With r²SCANh, we obtain for LiZn₁₄Ge₁₆AsO₄₈ (space group R3) (without spin polarization) a mean atomic volume of 9.8 Å³/atom.
Calculations on Ba₁₆Sn₇SiS₃₂ (space group P1) with r²SCAN+rVV10 yield a ΔEf of -1.73 eV/atom.
With r2SCAN, we obtain for Zr₂Ta₃Ge₄(102) (space group P2₁/c) a surface formation energy of 1.96 J/m^2.
With r2SCAN, we obtain for Y₂TeSe (space group R3m) a G-modulus of 42 GPa and a Young's modulus of 107 GPa.
With r2SCAN, we obtain for the (110) surface of WNi6Zn (space group Cmmm) a surface formation energy of 2.25 J/m^2.
With r2SCAN, we obtain for Tl₃NbSe₄ (space group I4̄3m) a magnetization M of 0.00 μ_B/atom.
Calculations on SrHf(BO₃)₂ (space group R3̄) with r²SCAN+rVV10 yield a magnetization M of 0.00 μ_B/atom.
With r2SCAN, we obtain for DyIr2Si2 (space group P4/nmm) a volumetric mass density of 12.13 g/cc, a formation energy ΔEcp relative to the most competing phases of 29 meV atom⁻¹ and a total density of states (TDOS) at EF of 0.43 per eV per atom.
Calculations on Cu₂InAlSe₄ (space group I4̄) with HSE06 with spin-orbit coupling where it matters, at 300 K yield a HSE06 hole DOS mass of 1.25 m_e.
Calculations on Rh₂ZrGa (space group I4/mmm) with r2SCAN yield a ΔEf of -0.94 eV/atom.
With band alignment in G0W0 (on r²SCAN's bands), we obtain for a (210) slab of Zn₂GeO₄ (zinc germanate) (space group Pnma) a G0W0 ionization potential of 9.49 eV and a one-shot GW electron affinity at the most stable facet of 4.64 eV.
Calculations on Ti₅Sn₃ (space group P6₃/mcm) with r²SCAN+rVV10 yield a bulk elastic modulus of 118 GPa.
Calculations on Y2Co (space group C2/m) with r2SCAN yield a G-modulus of 28 GPa and a Young's modulus of 70 GPa.
With a learned potential, on slabs that it relaxed and DFT didn't, we obtain for Ni5ZrO4(BO3)2 (space group Pnma) a weighted surface energy ⟨γ⟩ from the Wulff construction (slabs optimised with an ML potential, not with DFT) of 1.56 J/m^2, a relative area of the predominant {hkl} family on the equilibrium crystal shape (ECS), from MLIP-optimized slabs without DFT reoptimization of 36 %, a flatness of the equilibrium crystal shape from slabs relaxed with a machine-learning potential rather than DFT of 1.28, an elongation of the equilibrium crystal shape from slabs relaxed with a machine-learned potential rather than DFT of 1.21 and a Wulff shape sphericity (MLIP-relaxed slabs, no DFT relaxation) of 0.887.
Calculations on Sc₅Rh₂Ga₄(100) (space group Pbam) with r2SCAN yield a workfunction of 3.51 eV.
With r2SCAN, we obtain for Gd₃CuO₆ (space group Cmc2₁) (remark: the magnetic order is undecided) a max. atomic moment of 6.86 μ_B, a μ0M of 1.61 T and a magnetic energy difference ΔE = E_other − EFM (lowest-energy other order) of -24 meV per magnetic atom.